1. gas-phase dissociative ionization e⁻ + Ti(NH2)2(NMe2) → Ti(NH2)2⁺ + NMe2 + 2 e⁻: B2GP-PLYP-D3(BJ)//ωB97X-D3(BJ) (remark: not checked against measurements) thermochemical threshold E_th(0 K) 10.01 eV
2. gas-phase dissociative ionization e⁻ + AuMe(PH3) → Au(PH3) + CH3⁺ + 2 e⁻: CCSD(T)//ωB97X-D3(BJ) (remark: not checked against measurements) thermochemical threshold E_th(0 K) 13.02 eV
3. gas-phase dissociative electron attachment e⁻ + HfEt(NMe2)2 → Hf(NMe2)2⁻ + C2H5: B2GP-PLYP-D3(BJ)//ωB97X-D3(BJ) (remark: not checked against measurements) thermochemical threshold E_th(0 K) 2.74 eV
4. the gas-phase dissociative ionization e⁻ + PbMe → Pb + CH3⁺ + 2 e⁻: CCSD(T)//ωB97X-D3(BJ) (remark: not checked against measurements; an atom's spin-orbit lowering may be too small) thermochemical threshold E_th(0 K) 11.39 eV
5. the gas-phase ion-pair formation e⁻ + Rh(allyl)(CO) → Rh(allyl)⁻ + CO⁺ + e⁻: ωB97M-V//ωB97X-D3(BJ) (remark: not checked against measurements) thermochemical threshold E_th(0 K) 15.92 eV
6. gas-phase electron-impact dissociative ionization MnCl + e⁻ → Cl⁺ + Mn + 2e⁻: PBE0-D3(BJ)//ωB97X-D3(BJ) (remark: not checked against measurements) thermochemical threshold E_th(0 K) 16.72 eV
7. gas-phase ion-pair formation e⁻ + iPr-fmd → CH3CHNCHNCH(CH3)2⁺ + CH3⁻ + e⁻, parent molecule: the neutral radical of the N,N'-diisopropylformamidinato ligand: B2GP-PLYP-D3(BJ)//ωB97X-D3(BJ) (remark: not checked against measurements) thermochemical threshold E_th(0 K) 9.46 eV
8. H⁻ production by DEA to gas-phase NiHI with NiI as the neutral fragment: PBE0-D3(BJ)//ωB97X-D3(BJ) (remark: not checked against measurements) thermochemical threshold E_th(0 K) 1.58 eV
9. reaction SnCl2I(g) + e⁻ → SnCl2⁺(g) + I⁻(g) + e⁻: r²SCAN-D4//ωB97X-D3(BJ) (remark: not checked against measurements) thermochemical threshold E_th(0 K) 7.76 eV
10. F⁻ production by DEA to gas-phase IF7 with IF6 as the neutral fragment: ωB97M-V//ωB97X-D3(BJ) (remark: not checked against measurements; unsure, as CCSD(T) disagrees) thermochemical threshold E_th(0 K) -1.84 eV
11. Cl⁻ production by DEA to gas-phase CCl2Br with CClBr as the neutral fragment: CCSD(T)//ωB97X-D3(BJ) (remark: not checked against measurements) thermochemical threshold E_th(0 K) -0.72 eV
12. gas-phase dissociative ionization e⁻ + SbH2(SMe) → SbH(SMe)⁺ + H + 2 e⁻: CCSD(T)//ωB97X-D3(BJ) (remark: not checked against measurements) thermochemical threshold E_th(0 K) 10.04 eV
13. the gas-phase dissociative electron attachment e⁻ + ZnHI → ZnI⁻ + H: CCSD(T)//ωB97X-D3(BJ) (remark: not checked against measurements) thermochemical threshold E_th(0 K) 0.95 eV
14. gas-phase dissociative electron attachment e⁻ + AlH(tBu) → AlH⁻ + tBu: CCSD(T)//ωB97X-D3(BJ) (remark: not checked against measurements) thermochemical threshold E_th(0 K) 1.21 eV
15. the gas-phase dissociative ionization e⁻ + PtBr2(CO) → PtBr(CO)⁺ + Br + 2 e⁻: CCSD(T)//ωB97X-D3(BJ) (remark: not checked against measurements) thermochemical threshold E_th(0 K) 11.69 eV
16. H⁻ production by DEA to gas-phase CH2BrI with CHBrI as the neutral fragment: PBE0-D3(BJ)//ωB97X-D3(BJ) (remark: not checked against measurements) thermochemical threshold E_th(0 K) 3.36 eV